First-principles data

[DFT-PBEsol] hexagonal Co3N: atomic volume = 9.2 Å³/atom
[DFT-PBEsol] Ba2TlO3Br (P4/nmm): atomic volume = 20.6 Å³/atom